Simulation summary

Formula; Symmetry; Case; Method; Remark; Result
hafnium carbide (HfC); Fm-3m; solute Ge atoms, chemical potentials bounded by the elemental phases or spontaneous vacancy formation, competing compounds not considered; PBEsol on r2SCAN geometries; the same calculation in r2SCAN missed its lab check; "equilibrium activation energy of diffusion by Hf vacancies, from its most stable site (Hf-rich) 15.01 eV; equilibrium activation energy of diffusion by C vacancies, from its most stable site (Hf-rich) 3.33 eV; equilibrium activation energy of diffusion by Hf vacancies, from its most stable site (C-rich) 11.36 eV; equilibrium activation energy of diffusion by C vacancies, from its most stable site (C-rich) 4.55 eV"
hafnium diboride (HfB2); P6/mmm; solute Zn atoms, chemical potentials bounded by the elemental phases or spontaneous vacancy formation, competing compounds not considered; PBEsol on r2SCAN geometries; "the same calculation in r2SCAN missed its lab check; may not be converged with the cell's size; this route is in doubt"; "equilibrium activation energy of diffusion by Hf vacancies, from its most stable site (Hf-rich) 13.55 eV; equilibrium activation energy of diffusion by Hf vacancies, from its most stable site (B-rich) 7.09 eV"